ordered Ba<sub>0.5</sub>Ca<sub>0.5</sub>ZrO<sub>3</sub> (#123), initial space group P4/mmm, form 2; DFT-PBEsol; computed energy band gap: 3.19 eV
ordered BaZr<sub>0.5</sub>Ti<sub>0.5</sub>O<sub>3</sub> (#123), under biaxial strain of +1.2% in the (001) plane; rigid-ion Morse (force field); energy difference ΔE with respect to the unstrained lattice: 3.981 meV per atom; mean in-plane stress (negative in compression): 3.762 GPa
ScCu<sub>2</sub>InO<sub>4</sub> (#10), [100] axis strained uniaxially by -1.5%; SevenNet-0 (machine-learned potential); volume per atom: 13.6 Å³ per atom
TiSnSe<sub>4</sub>, two-dimensional structure, biaxially strained in plane by +4.8%; DFT-PBEsol (remark: doubtful); DOS near E<sub>F</sub> (about ±0.2 eV): 0.355 states/eV per atom
WMoN (R3m); DFT-PBE; ab-plane ρ × λ: 9.729 10⁻¹⁶ Ω m²; c-axis resistivity–mean free path product: 13.43 10⁻¹⁶ Ω m²
Mg<sub>2</sub>HgO<sub>3</sub> (#71); SevenNet-l3i5 (machine-learned potential) (remark: without LO-TO splitting); top zone-centre optical mode: 485 cm^-1
Al<sub>3</sub>PAs<sub>2</sub> (#119); GW (G₀W₀@PBE); computed energy band gap: 2.09 eV
VNbS<sub>4</sub> (#119); PET-OMat-S (machine-learned potential); minimum optical phonon frequency ω<sub>min</sub> at the Γ point (imaginary modes negative): -72.11 cm^-1
Cd2SSe (P4/mmm), -1.6% uniaxial strain along [001]; DFT-PBEsol (remark: without LO-TO splitting); top zone-centre optical mode: 219 cm^-1
Y2ScAlN4 (P2/m); DFT-PBEsol; minimum optical phonon frequency ω<sub>min</sub> at the Γ point (imaginary modes negative): 49.13 cm^-1
HfSi<sub>5</sub>N<sub>8</sub> (#82), [001] axis strained uniaxially by +0.8%; GFN1-xTB (tight binding); volume per atom: 11.1 Å³ per atom
TaMoCo<sub>2</sub> (#65); DFT (LDA); DOS near E<sub>F</sub> (about ±0.2 eV): 0.909 states/eV per atom; average v<sub>F</sub>: 4.050 10⁵ m/s
HfVMo<sub>2</sub> (#10); DFT-PBEsol; volume per atom: 15.9 Å³ per atom
NaBiZr<sub>2</sub>O<sub>6</sub> (#146), under biaxial strain of +2% in the (10-10) plane; DFT-PBEsol; minimum optical phonon frequency ω<sub>min</sub> at the Γ point (imaginary modes negative): 102.5 cm^-1; ε<sub>∞</sub> (isotropic average): 5.189; polarization-averaged long-wavelength refractive index: 2.278
GeSi<sub>2</sub>C<sub>3</sub> (#186), in the unit cell of TiSi<sub>2</sub>C<sub>3</sub>; DFT-HSE06; computed energy band gap: 2.74 eV
Na<sub>2</sub>Zn<sub>2</sub>CSe (#99); DFT-PBEsol; θ<sub>D</sub>^el: 294.4 K
V2Al (P42/mnm); DFT-PBE; DOS near E<sub>F</sub> (about ±0.4 eV): 1.005 states/eV per atom
indium monosulfide, two-dimensional structure; optB88-vdW; minimum optical phonon frequency ω<sub>min</sub> at the Γ point (imaginary modes negative): 40.81 cm^-1
Pb<sub>2</sub>SnTiO<sub>6</sub> (#123); DFT-PBEsol; volume per atom: 12.8 Å³ per atom
Rh<sub>3</sub>Ge (#221); DFT (LDA) (remark: without LO-TO splitting); top zone-centre optical mode: 243 cm^-1
AlBiFe2O6 (#146); mBJ; maximum local spin moment: 4.023 μB
GaLuO<sub>3</sub> (#161); DFT-PBEsol; Voigt–Reuss–Hill shear modulus: 68.79 GPa; Hill-averaged Young's modulus: 179.8 GPa; C<sub>11</sub>: 309.1 GPa; C<sub>12</sub>: 164.5 GPa; C<sub>13</sub>: 90.73 GPa
ordered Na<sub>0.5</sub>Li<sub>0.5</sub>AlSe<sub>2</sub> (#123); DFT-PBE; DOS near E<sub>F</sub> (about ±0.2 eV): 0.357 states/eV per atom; Voigt–Reuss–Hill shear modulus: 31.34 GPa; Hill-averaged Young's modulus: 79.30 GPa; C<sub>11</sub>: 107.9 GPa; C<sub>12</sub>: 25.09 GPa; C<sub>13</sub>: 25.85 GPa
Pb3P2As4I4 (P3m1); AM05; volume per atom: 39.1 Å³ per atom